Calculated properties

HfTiV10 (C2/m) | SOGGA | volume: 14 Å³ per atom